Computed values

1. SnVCl₈ (tin vanadium chloride) (P2/m): r2SCAN+U+rVV10 formation energy from the elements -1.15 eV atom⁻¹